[r2SCAN+rVV10] polar orthorhombic (Pca21) ZrO2 with Ge on 6.25% of the cation sites, (001) film, -2% epitaxial strain, one Zr30Ge2O64 SQS supercell: Ge effective coordination number = 5.7, average bond distance of Ge to its bonded neighbors = 1.919 Å, Zr effective coordination number = 6.6, average bond distance of Zr to its bonded neighbors = 2.126 Å, O effective coordination number = 3.3, average bond distance of O to its bonded neighbors = 2.106 Å